Simulation summary

Sc2RuZn4 in P4/nmm, Cd substituting for Zn, 1 in 16
functional: r²SCAN+rVV10
substitution energy: 0.5 eV

BaPd5 in P6/mmm, Cd substituting for Pd (6-fold site), 1 in 30
functional: GGA-PBEsol
remark: doubtful
substitution energy: -0.7 eV

ZrTa2 in P63/mmc, W substituting for Ta (6-fold site), 1 in 24
functional: TM
remark: doubtful: it includes the strain energy of another functional's geometry
substitution energy: -0.3 eV

D024 TiPt3 in P63/mmc, Pb substituting for Pt (site 1 of 2), 1 in 24
functional: GGA-PBEsol
substitution energy: 2.8 eV